Computed values

crystal, symmetry, theory, lowest optical phonon frequency at Γ from r2SCAN+U (negative if imaginary) [cm⁻¹], "highest zone-centre mode frequency from r²SCAN+U, neglecting LO–TO splitting [cm⁻¹]", "lowest phonon frequency at cell-doubling wave vectors (r2SCAN+U, negative if imaginary) [cm⁻¹]", r2SCAN+U most negative phonon frequency (0 if no imaginary modes) [cm⁻¹], phonon ω_max (r2SCAN+U) [cm⁻¹], average vibrational frequency from r2SCAN with a Hubbard U correction [cm⁻¹]
rhombohedral AlO3V, R3c, "harmonic phonons (r2SCAN+U, with PBEsol+U's Born charges)", 241, 714, 165, 0, 751, 433